Computed values

NbWMo (C2/m)
functional: DFT-HSE06
calculated band gap: 0.00 eV

RuN2 (Pnnm, no. 58)
functional: DFT-HSE06
calculated band gap: 0.00 eV

Cu8In (I4/mmm, no. 139)
functional: r2SCAN+rVV10+SOC
calculated band gap: 0.00 eV

MgCd3SSe3 (Cm)
functional: TASK
calculated band gap: 2.63 eV

Ag2TcBr6 (R-3, no. 148), free-standing 2D crystal, 1-layer
functional: HSE03
calculated band gap: 0.00 eV

CsKSr2STe2 (Cm, no. 8)
functional: DFT-HSE06
calculated band gap: 2.67 eV

Sc2CF2 (R-3m, no. 166)
functional: HSE06+D3
calculated band gap: 1.90 eV

P2S3 (Pmn21), sheet, 4 layers
functional: HSE12s
calculated band gap: 3.41 eV

AlSiTe (R-3m, no. 166), free-standing 2D crystal, layer count 2
functional: DFT (LDA)
calculated band gap: 1.16 eV

YPtSn (P-62m), (10-10) surface, 12.9 Å film
functional: DFT-HSE06
calculated band gap: 0.00 eV

Ir5Rh (Amm2), (110) surface, 4.6 Å film
functional: DFT-r2SCAN
calculated band gap: 0.00 eV

GePTe3 (P21/m, no. 11)
functional: DFT-HSE06
calculated band gap: 0.00 eV

ordered Cs0.5K0.5NaTe (P21/m, no. 11)
functional: evGW0@r2SCAN
calculated band gap: 3.56 eV

TiSnGe2O8 (Immm, no. 71)
functional: SCAN
calculated band gap: 2.28 eV

TaVSi (Pnma), (001) surface, 11.8 Å film
functional: DFT-HSE06
calculated band gap: 0.00 eV

(0 1 0)-oriented SrSn2Se3 surface (Pmc21, no. 26), 11.0 Å thick film
functional: MS1
calculated band gap: 1.28 eV

RaGaAs (P3m1, no. 156)
functional: DFT-r2SCAN
calculated band gap: 0.35 eV

wurtz-stannite Ag2HgGeS4
functional: DFT-HSE06
calculated band gap: 1.40 eV

(11-20)-oriented CaSnTeO6 surface (P312, no. 149), 5.3 Å thick film
functional: DFT-HSE06
calculated band gap: 3.35 eV

FePTe (P21/c), (001) surface, 5.5 Å film
functional: DFT-HSE06
calculated band gap: 0.00 eV

(10-10)-oriented W2Co3Ni3 surface (R32, no. 155), 7.7 Å thick film
functional: DFT-r2SCAN
remark: doubtful
calculated band gap: 0.00 eV

(1 1 0)-oriented Sr2MgBi2 surface (Cmc21, no. 36), 9.4 Å thick film
functional: HISS
calculated band gap: 1.01 eV

(10-10)-oriented Y3PtAu2In3 surface (P-62m, no. 189), 13.3 Å thick film
functional: DFT-HSE06
calculated band gap: 0.00 eV

(1 0 0)-oriented NiAgCu2 surface (I4/mmm, no. 139), 7.5 Å thick film
functional: WC
calculated band gap: 0.00 eV

(1 1 0)-oriented Na2LiRhH6 surface (Fm-3m, no. 225), 10.2 Å thick film
functional: HSEsol
calculated band gap: 3.97 eV

(1 0 1)-oriented NiAlNO surface (P4/nmm, no. 129), 12.5 Å thick film
functional: DFT-PBEsol
calculated band gap: 0.00 eV

(11-20)-oriented YTlSSe surface (P63mc, no. 186), 6.0 Å thick film
functional: DFT-HSE06
calculated band gap: 2.49 eV

(1 1 0)-oriented Ca2CdSb2 surface (Pnma, no. 62), 7.7 Å thick film
functional: r2SCAN+rVV10
calculated band gap: 0.68 eV

(1 1 0)-oriented WCo5Al4 surface (P4/mmm, no. 123), 7.8 Å thick film
functional: DFT-HSE06
calculated band gap: 0.00 eV

(1 0 0)-oriented CaAuBi2 surface (P4/nmm, no. 129), 11.7 Å thick film
functional: r2SCAN+SOC
calculated band gap: 0.00 eV

MgGa2Se2Te2 (C2, no. 5)
functional: DD-r2SCANH
calculated band gap: 2.59 eV

MgNi2In, (10-10)-oriented film, ≈11-Å-thick layer with the outermost In substituted by Ga, indices in the ordered crystal's lattice basis
functional: DFT (LDA)
calculated band gap: 0.00 eV